Computed values

Q: What does harmonic transition-state theory on r2SCAN+rVV10//rev-vdW-DF2 give for HCHO* → HCO* + H* on Ru(0001) at a p-cymene precoverage of 0.6 nm⁻² (1.59 nm² cell, cymene: p-cymene) (remark: the same calculation in rev-vdW-DF2 missed its lab check on clean surfaces' barriers; any barrier to entering the layer is left out)?
A: The log10 of the probability of reaction per impinging gas molecule at 300 °C, provided the layer does not block it is 0.0.